DFT results

A neutral O vacancy (6-fold site) in Ca6TiO8 (Fm-3m) (30-atom cell) was studied in revPBE0, where its calculated largest spacing between adjacent energy levels near the Fermi level equals 3.249 eV and its calculated gap between the highest occupied and lowest unoccupied levels equals 2.278 eV.
Within HSE, chalcopyrite ZnSnP2 (I-42d) is found to have a calculated largest spacing between adjacent energy levels near the Fermi level of 1.686 eV and a calculated gap between the highest occupied and lowest unoccupied levels of 1.686 eV. As measured, it has a band gap of 1.45 eV (298 K).
Within HSE, a neutral vacant As site (site 1 of 3) in GaAl6P4As3 (R3m) (supercell size: 42 atoms) (remark: doubtful) is found to have a calculated largest spacing between adjacent energy levels near the Fermi level of 0.970 eV and a net magnetic moment of the simulation cell (spin only) of 1 Bohr magnetons.
Cd substituting for Zn (site 4 of 5) in ZnO (P3m1) (1 in 15) was studied in GGA-PBEsol, where its calculated largest spacing between adjacent energy levels near the Fermi level equals 0.493 eV and its calculated gap between the highest occupied and lowest unoccupied levels equals 0.493 eV. Experimentally, undoped ZnO (wurtzite, P63mc) has a band gap of 3.37 eV.
Within HSE, the neutral F self-interstitial in CaInVF6 (P312) (supercell size: 27 atoms) (remark: doubtful) is found to have a calculated largest spacing between adjacent energy levels near the Fermi level of 2.360 eV.
Within DFT-LDA, GeAl2O4 (Ama2) is found to have a calculated largest spacing between adjacent energy levels near the Fermi level of 4.013 eV and a calculated gap between the highest occupied and lowest unoccupied levels of 4.013 eV.
Neutral antisite K on the Au sublattice in KNa2Au3P2 (R-3m) (supercell size: 32 atoms) was studied in r²SCAN, where its calculated largest spacing between adjacent energy levels near the Fermi level equals 0.322 eV and its calculated gap between the highest occupied and lowest unoccupied levels equals 0.322 eV.
Cs2KZrOF5 (I4mm) was studied in HSE, where its calculated largest spacing between adjacent energy levels near the Fermi level equals 6.708 eV and its calculated gap between the highest occupied and lowest unoccupied levels equals 6.708 eV.
GeS2 (I-42d) was studied in HSE, where its calculated largest spacing between adjacent energy levels near the Fermi level equals 3.782 eV and its calculated gap between the highest occupied and lowest unoccupied levels equals 3.782 eV. Experiment gives GeS2 (amorphous, glass) an optical gap of 3.2 eV (approximate).
NbS2F2 (P-1) was studied in HSE06+D3(BJ), where its calculated largest spacing between adjacent energy levels near the Fermi level equals 2.648 eV and its calculated gap between the highest occupied and lowest unoccupied levels equals 2.648 eV.
CdInPS (R3m) was studied in RS-DDH, where its calculated largest spacing between adjacent energy levels near the Fermi level equals 1.450 eV and its calculated gap between the highest occupied and lowest unoccupied levels equals 1.450 eV.
Within GW (G₀W₀@r2SCAN), Hf substituting for W in scheelite-type BaWO4 (I41/a) (1 in 4) is found to have a calculated largest spacing between adjacent energy levels near the Fermi level of 4.308 eV and a calculated gap between the highest occupied and lowest unoccupied levels of 1.537 eV.